We ran Boltzmann equation in r2SCAN+rVV10 on ErOBr (No. 129) (temperature: 300) and found that its BTE-calculated mean phonon thermal conductivity κph at 300 K using the r²SCAN functional is 6.72 W/m·K, its κ_lat along the lowest-conductivity axis (T = 300 K, BTE, r²SCAN) is 0.89 W/m·K, its r2SCAN+rVV10 anisotropy ratio (max/min) of the lattice thermal conductivity at 300 K is 10.8, its mean fractional phonon linewidth ⟨Γ/ω⟩ at T = 300 K from vdW-corrected r²SCAN is 1.4 % and its fractional contribution of intermode tunnelling to κph at T = 300 K from the phonon Boltzmann equation in r2SCAN is 1 %.